{"compound": "Pt2Hf2Se3S5", "system": "atomically thin sheet", "method": "LDA", "remark": "doubtful: it includes the strain energy of another functional's geometry", "alloy formation energy referenced to the corresponding HfPtSe4 and HfPtS4 sheets [meV per atom]": -19.67}